Simulation summary

Cd₂Sc₃InO₈ (cadmium scandium indium oxide) (R3̄m), under biaxial strain of -2.4% in the (0001) plane by r2SCAN meta-GGA => atomic volume 13 Å³/atom